{"formula": "the reaction RuCl3* → RuCl2* + Cl* on Ru(0001)", "xc": "harmonic transition-state theory on RPBE//rev-vdW-DF2", "remark": "no saddle, as the path falls straight to the products", "log10 of the rate constant of the forward reaction in s⁻¹ at 200 °C": 12.9, "log10 of the rate constant of the forward reaction in s⁻¹ at 300 °C": 12.8, "log10 of the rate constant of the forward reaction in s⁻¹ at 400 °C": 12.7, "log10 of the reverse rate constant in s⁻¹ at 300 °C, per site at unit coverages": 5.3}
{"formula": "breakdown of Mo(PF2)2(PF3)3 already adsorbed on molybdenum (110) into Mo(PF2)(PF3)3* and PF2*", "xc": "harmonic transition-state theory on r²SCAN+rVV10//rev-vdW-DF2", "remark": "the same calculation in rev-vdW-DF2 missed its lab check on barriers; a bond is so stretched that an adsorbate may be little more than its pieces; the path may not begin at the reactant's pose", "log10 of the rate constant of the forward reaction in s⁻¹ at 200 °C": 9.0, "log10 of the rate constant of the forward reaction in s⁻¹ at 300 °C": 9.7, "log10 of the rate constant of the forward reaction in s⁻¹ at 400 °C": 10.2}
{"formula": "dissociation of adsorbed NHCHCHN into adsorbed NCHCHN and H on the Al/Ni-terminated NiAl(110) surface", "xc": "harmonic transition-state theory on optB88-vdW//rev-vdW-DF2", "remark": "the same calculation in rev-vdW-DF2 missed its lab check on barriers", "log10 of the rate constant of the forward reaction in s⁻¹ at 200 °C": 2.9, "log10 of the rate constant of the forward reaction in s⁻¹ at 300 °C": 4.6, "log10 of the rate constant of the forward reaction in s⁻¹ at 400 °C": 5.9, "log10 of the reverse rate constant in s⁻¹ at 300 °C, per site at unit coverages": 2.9}
{"formula": "reaction Rh(chd)* + O* → Rh(cyclo[CH2CHCHCHCHCH])* + OH* on Rh(111)", "case": "chd: 1,3-cyclohexadiene", "xc": "harmonic transition-state theory on optB88-vdW//rev-vdW-DF2", "remark": "the same calculation in rev-vdW-DF2 missed its lab check on barriers", "log₁₀(k1/s⁻¹), forward step, per site with θ = 1 for each adsorbed reactant, T = 200 °C": 3.8, "log₁₀(k1/s⁻¹), forward step, per site with θ = 1 for each adsorbed reactant, T = 300 °C": 5.4, "log₁₀(k1/s⁻¹), forward step, per site with θ = 1 for each adsorbed reactant, T = 400 °C": 6.5, "log10 of the reverse rate constant in s⁻¹ at 300 °C, per site at unit coverages": 4.7}
{"formula": "surface reaction IrO(acac)(ads) → Ir(acac)(ads) + O(ads) on Ir(111)", "case": "acac: acetylacetonate", "xc": "harmonic transition-state theory on optB88-vdW//rev-vdW-DF2", "remark": "the same calculation in rev-vdW-DF2 missed its lab check on barriers", "log10 of the rate constant of the forward reaction in s⁻¹ at 200 °C": 6.8, "log10 of the rate constant of the forward reaction in s⁻¹ at 300 °C": 8.0, "log10 of the rate constant of the forward reaction in s⁻¹ at 400 °C": 8.8, "log10 of the reverse rate constant in s⁻¹ at 300 °C, per site at unit coverages": 9.0}
{"formula": "the reaction CH3N(CH)NH2* → CH3NCH* + NH2* on Ni(111)", "xc": "harmonic transition-state theory on optB88-vdW//rev-vdW-DF2", "remark": "the same calculation in rev-vdW-DF2 missed its lab check on barriers", "log10 of the rate constant of the forward reaction in s⁻¹ at 200 °C": 10.1, "log10 of the rate constant of the forward reaction in s⁻¹ at 300 °C": 10.6, "log10 of the rate constant of the forward reaction in s⁻¹ at 400 °C": 10.9, "log10 of the reverse rate constant in s⁻¹ at 300 °C, per site at unit coverages": -2.5}
{"formula": "the reaction CH2NH2* → CH2* + NH2* on Si-terminated PtSi(011) (axes b < a < c)", "xc": "harmonic transition-state theory on RPBE//rev-vdW-DF2", "log10 of the rate constant of the forward reaction in s⁻¹ at 200 °C": 6.6, "log10 of the rate constant of the forward reaction in s⁻¹ at 300 °C": 7.8, "log10 of the rate constant of the forward reaction in s⁻¹ at 400 °C": 8.7, "log10 of the reverse rate constant in s⁻¹ at 300 °C, per site at unit coverages": 2.4}
{"formula": "conversion of adsorbed Mo(NH2)Br2 to adsorbed Mo(HBr)(NH)Br on Mo/N-terminated β-Mo2N(001)", "xc": "harmonic transition-state theory on rev-vdW-DF2", "remark": "this method missed its lab check on barriers; only an estimate, as no saddle converged", "log10 of the rate constant of the forward reaction in s⁻¹ at 200 °C": -7.4, "log10 of the rate constant of the forward reaction in s⁻¹ at 300 °C": -3.7, "log10 of the rate constant of the forward reaction in s⁻¹ at 400 °C": -1.1}